DFT results

In2SbGaAlAs5 in No. 8 by DFT-LDA (remark: doubtful: the cell and its end members may not have kept one structure) → ΔH_mix relative to In3GaAlAs5 (Cm) and Sb3GaAlAs5 (Cm) 70.86 meV/atom
InSb2GaAlAs5 in No. 8 by GGA-PBEsol (remark: doubtful: the cell and its end members may not have kept one structure) → ΔH_mix relative to In3GaAlAs5 (Cm) and Sb3GaAlAs5 (Cm) 103.8 meV/atom